First-principles data

Calculations on the fcc Cu/CsCl-type OsAl interface with (111)/(110) orientation (stacking from bottom to top, 12:5 coincidence cell, strain ≤ 1.7%, close-packed rows rotated by 5° from one crystal to the next) with PBEsol + Landauer transport (remark: the same calculation in r2SCAN missed its lab check on sharp joins of pure metals; an idealized interface) yield an area-specific resistance of 1.05 fΩ m², an average probability that an electron coming from the lower Cu is reflected of 51.9 %, an average electron reflection probability on incidence from the upper OsAl of 60.1 % and a Landauer conductance per unit cross-sectional area of 0.5356 ×10¹⁵ S/m².
Calculations on an fcc Cu bicrystal boundary of asymmetric tilt type, 70.5° about [110], plane pair (0 0 1)/(-2 2 1) with LAK + Landauer transport (remark: the same calculation in r2SCAN missed its lab check; a lower structure may exist) yield an area-specific resistance of 0.125 fΩ m², a mean electron reflectivity seen from the (0 0 1) grain of 11.3 %, a mean electron reflectivity seen from the (-2 2 1) grain of 13.3 % and a Landauer conductance per unit cross-sectional area of 0.9830 ×10¹⁵ S/m².
With PBEsol + SOC + Landauer transport, we obtain for the Σ13 (431)[-111] symmetric tilt grain boundary in bcc W (remark: the same calculation in r2SCAN missed its lab check) an area-specific resistance of 1.55 fΩ m², a mean electron reflectance of 54.4 % and a Landauer conductance per unit cross-sectional area of 0.3510 ×10¹⁵ S/m².
With LAK + Landauer transport, we obtain for an Ta-terminated rock-salt TaN(111) barrier layer of 3 atomic planes between fcc Cu(111) leads (stack listed bottom to top, 13:9:13 surface unit cells, maximum strain 1.5%, twist between close-packed rows of successive crystals 14° then 14°, leads twinned) (remark: the same calculation in r2SCAN missed its lab check on sharp joins of pure metals; an idealized interface) an area-specific resistance of 0.983 fΩ m², a mean electron reflectance of 52.3 % and a Landauer conductance per unit cross-sectional area of 0.5317 ×10¹⁵ S/m².
Calculations on 3.5 N atoms per nm² between two hcp Ru(0001) crystals (bottom-to-top order, close-packed directions parallel) with PBEsol + Landauer transport (remark: the same calculation in r2SCAN missed its lab check on sharp joins of pure metals; an idealized interface) yield an area-specific resistance of 0.473 fΩ m², a mean electron reflectance of 44.4 % and a Landauer conductance per unit cross-sectional area of 0.9394 ×10¹⁵ S/m².
With LAK + Landauer transport, we obtain for the fcc Cu(111) / 4 atomic planes of hcp Re(0001) / fcc Cu(111) junction (listed from the bottom up, matched at 16:13:16 surface cells, strained by up to 1.1%, each crystal's close-packed rows turned from the last one's by 14° then 14°, the two leads aligned) (remark: the same calculation in r2SCAN missed its lab check on sharp joins of pure metals; an idealized interface) an area-specific resistance of 2.63 fΩ m², a mean electron reflectance of 74.6 % and a Landauer conductance per unit cross-sectional area of 0.2833 ×10¹⁵ S/m².
Calculations on the Σ3 (110)/(114)[1-10] asymmetric tilt grain boundary in L12 Al3Sc with PBEsol + Landauer transport (remark: the same calculation in r2SCAN missed its lab check on pure metals' clean boundaries; a lower structure may exist) yield an area-specific resistance of 1.48 fΩ m², a mean electron reflectivity seen from the (110) grain of 45.9 %, a mean electron reflectivity seen from the (114) grain of 46.4 % and a Landauer conductance per unit cross-sectional area of 0.3107 ×10¹⁵ S/m².
Calculations on the asymmetric 78.6° tilt grain boundary about [110], (0 0 1)/(-7 7 2) in bcc Mo with LAK + Landauer transport (remark: the same calculation in r2SCAN missed its lab check) yield an area-specific resistance of 0.982 fΩ m², a mean electron reflectivity seen from the (0 0 1) grain of 54.4 %, a mean electron reflectivity seen from the (-7 7 2) grain of 52.3 % and a Landauer conductance per unit cross-sectional area of 0.5433 ×10¹⁵ S/m².
Calculations on the Σ3 (110) twist grain boundary in bcc Nb with PBEsol + Landauer transport (remark: the same calculation in r2SCAN missed its lab check) yield an area-specific resistance of 0.463 fΩ m², a mean electron reflectance of 46.7 % and a Landauer conductance per unit cross-sectional area of 1.008 ×10¹⁵ S/m².
Calculations on the asymmetric 61.9° grain boundary (1 -5 5)/(-7 -1 1) (Σ17) in CsCl-type IrAl with LAK + Landauer transport (remark: the same calculation in r2SCAN missed its lab check on pure metals' clean boundaries; may not be converged) yield an area-specific resistance of 11.4 fΩ m², a mean electron reflectivity seen from the (1 -5 5) grain of 76.0 %, a mean electron reflectivity seen from the (-7 -1 1) grain of 76.9 % and a Landauer conductance per unit cross-sectional area of 0.06695 ×10¹⁵ S/m².
With r2SCAN + Landauer transport, we obtain for the fcc iridium (113) grain boundary (Σ11, symmetric tilt about [1-10]) (remark: this method missed its lab check) an area-specific resistance of 0.286 fΩ m², a mean electron reflectance of 36.8 % and a Landauer conductance per unit cross-sectional area of 1.287 ×10¹⁵ S/m².
Calculations on the Σ21 (541)[-111] symmetric tilt grain boundary in fcc Rh with PBEsol + Landauer transport (remark: the same calculation in r2SCAN missed its lab check; a lower structure may exist) yield an area-specific resistance of 0.314 fΩ m², a mean electron reflectance of 42.0 % and a Landauer conductance per unit cross-sectional area of 1.335 ×10¹⁵ S/m².
Calculations on the fcc Cu(111) / Mo-terminated A15 Mo3Si(001) junction (listed from the bottom up, matched at 17:4 surface cells, strained by up to 1.9%, each crystal's close-packed rows turned from the last one's by 7°) with PBEsol + Landauer transport (remark: the same calculation in r2SCAN missed its lab check on sharp joins of pure metals; an idealized interface; a lower structure may exist) yield an area-specific resistance of 1.90 fΩ m², an average probability that an electron coming from the lower Cu is reflected of 69.9 %, an average electron reflection probability on incidence from the upper Mo3Si of 57.6 % and a Landauer conductance per unit cross-sectional area of 0.3352 ×10¹⁵ S/m².
With PBEsol + Landauer transport, we obtain for the rock-salt ZrN(001) / hcp Ru(0001) junction (stacking from bottom to top, 3:5 coincidence cell, strain ≤ 1.1%, close-packed rows rotated by 14° from one crystal to the next) (remark: the same calculation in r2SCAN missed its lab check on sharp joins of pure metals; an idealized interface) an area-specific resistance of 2.02 fΩ m², an average electron backscattering probability at the interface for incidence from the lower ZrN of 65.8 %, a mean electron reflection probability for incidence from the upper Ru of 78.6 % and a Landauer conductance per unit cross-sectional area of 0.3582 ×10¹⁵ S/m².
With r2SCAN + Landauer transport, we obtain for the (20-25) boundary between twin-related grains of WC-type MoP (remark: this method missed its lab check on pure metals' clean boundaries; a lower structure may exist; may depend on the cell's size; may not be converged) an area-specific resistance of 1.91 fΩ m², a mean electron reflectance of 58.0 % and a Landauer conductance per unit cross-sectional area of 0.3043 ×10¹⁵ S/m².
Calculations on the Σ11 (332)[1-10] symmetric tilt grain boundary in CsCl-type RuAl with PBEsol + Landauer transport (remark: the same calculation in r2SCAN missed its lab check on pure metals' clean boundaries) yield an area-specific resistance of 1.21 fΩ m², a mean electron reflectance of 62.5 % and a Landauer conductance per unit cross-sectional area of 0.5175 ×10¹⁵ S/m².
Calculations on the CsCl-type RhAl(110) / 4 atomic planes of hcp Ru(0001) / CsCl-type RhAl(110) junction (listed from the bottom up, matched at 5:10:5 surface cells, strained by up to 3.3%, close-packed rows parallel) with LAK + Landauer transport (remark: the same calculation in r2SCAN missed its lab check on sharp joins of pure metals; an idealized interface) yield an area-specific resistance of 4.20 fΩ m², a mean electron reflectance of 62.0 % and a Landauer conductance per unit cross-sectional area of 0.1474 ×10¹⁵ S/m².
Calculations on the rock-salt TaC(001) / hcp Ru(0001) junction (stacking from bottom to top, 3:5 coincidence cell, strain ≤ 2.5%, close-packed rows rotated by 14° from one crystal to the next) with LAK + Landauer transport (remark: the same calculation in r2SCAN missed its lab check on sharp joins of pure metals; an idealized interface) yield an area-specific resistance of 1.05 fΩ m², an average electron backscattering probability at the interface for incidence from the lower TaC of 43.9 %, a mean electron reflection probability for incidence from the upper Ru of 69.0 % and a Landauer conductance per unit cross-sectional area of 0.5356 ×10¹⁵ S/m².
With PBEsol + Landauer transport, we obtain for the Ti-terminated C49 TiSi2(010) / 8 O atoms per nm² / Si2-terminated C49 TiSi2(010) junction (bottom-to-top order, close-packed directions parallel) (remark: the same calculation in r2SCAN missed its lab check on sharp joins of pure metals; an idealized interface; may not be converged; a lower structure may exist) an area-specific resistance of 11.4 fΩ m², a mean electron reflectance of 71.8 % and a Landauer conductance per unit cross-sectional area of 0.06287 ×10¹⁵ S/m².
With PBEsol + Landauer transport, we obtain for the Σ29 (730)[001] symmetric tilt grain boundary in fcc Al (remark: the same calculation in r2SCAN missed its lab check) an area-specific resistance of 0.348 fΩ m², a mean electron reflectance of 34.4 % and a Landauer conductance per unit cross-sectional area of 0.9868 ×10¹⁵ S/m².
With r2SCAN + Landauer transport, we obtain for the C11b MoSi2(110) / 2 atomic planes of rock-salt TiN(001) / C11b MoSi2(110) junction (listed from the bottom up, matched at 6:12:6 surface cells, strained by up to 2.5%, each crystal's close-packed rows turned from the last one's by 3° then 3°) (remark: this method missed its lab check on sharp joins of pure metals; an idealized interface; sensitive to the cell, as the crystal has few channels) an area-specific resistance of 8.66 fΩ m², a mean electron reflectance of 48.9 % and a Landauer conductance per unit cross-sectional area of 0.05650 ×10¹⁵ S/m².
Calculations on the [1-100] symmetric tilt grain boundary with boundary plane (11-27) in hcp Zr with r2SCAN + Landauer transport (remark: this method missed its lab check; may depend on the cell's size) yield an area-specific resistance of 3.27 fΩ m², a mean electron reflectance of 65.7 % and a Landauer conductance per unit cross-sectional area of 0.2008 ×10¹⁵ S/m².
Calculations on the asymmetric 50.1° grain boundary (2 -3 0)/(-2 8 -7) (Σ39) in CsCl-type RhAl with PBEsol + Landauer transport (remark: the same calculation in r2SCAN missed its lab check on pure metals' clean boundaries) yield an area-specific resistance of 4.16 fΩ m², a mean electron reflectivity seen from the (2 -3 0) grain of 64.6 %, a mean electron reflectivity seen from the (-2 8 -7) grain of 63.8 % and a Landauer conductance per unit cross-sectional area of 0.1544 ×10¹⁵ S/m².
Calculations on the Si-terminated fluorite NiSi2(111) / C11b WSi2(110) junction (stack given from the bottom up, 4/3 in-plane cell matching, maximum strain 1.6%, parallel close-packed rows) with PBEsol + Landauer transport (remark: the same calculation in r2SCAN missed its lab check on sharp joins of pure metals; an idealized interface; sensitive to the cell, as the crystal has few channels) yield an area-specific resistance of 5.77 fΩ m², an average electron backscattering probability at the interface for incidence from the lower NiSi2 of 83.2 %, an average electron reflection probability on incidence from the upper WSi2 of 29.7 % and a Landauer conductance per unit cross-sectional area of 0.09777 ×10¹⁵ S/m².